Computed values

Be2RbF5 (P31m)
functional: r²SCAN+rVV10
formation enthalpy: -3.45 eV per atom